Simulation summary

r²SCAN+rVV10 run on BaMg3Te4 [I-42m] finished: ΔEf = -1.20 eV atom⁻¹
DFT-r2SCAN run on KGd(SeO4)2 [P-3m1] finished: ΔEf = -1.65 eV atom⁻¹
DFT-r2SCAN run on Nb2OsB2 [P4/mbm] finished: ΔEf = -0.66 eV atom⁻¹
r²SCAN+rVV10 run on Rb2Ge5S11 [P1] finished: ΔEf = -0.65 eV atom⁻¹
DFT-r2SCAN run on monoclinic AlNbO4 finished: ΔEf = -3.09 eV atom⁻¹
DFT-r2SCAN run on Li2BaF4 [I-42d] finished: ΔEf = -3.51 eV atom⁻¹
vdW-DF-cx run on AgNbCl6 [R3] finished: ΔEf = -1.19 eV atom⁻¹
r²SCAN+D4 run on C2N3Cl3 [Cmc21] finished: ΔEf = 0.14 eV atom⁻¹
DFT-r2SCAN run on MgC2O4 [P21/c] finished: ΔEf = -1.78 eV atom⁻¹ [measured: MgC2O4 (phase not stated): formation enthalpy = -1269 kJ/mol, or -1.8789 eV/atom (298 K)]
DFT-r2SCAN run on Gd4Sc2O9 [C2/m] finished: ΔEf = -3.74 eV atom⁻¹
DFT-PBE run on Li2MgMnF6 [R3] finished: ΔEf = -2.92 eV atom⁻¹
DFT-r2SCAN run on Ga2S3 [R3m] finished: ΔEf = -0.74 eV atom⁻¹ [measured: Ga2S3 (Cc): formation enthalpy = -122.8 kcal/mol (298 K)]